DFT results

Calculations on HfSc3C2 (No. 164) with r2SCAN (remark: the magnetic order is undecided) yield a net spin moment of 0.2 μ_B/atom.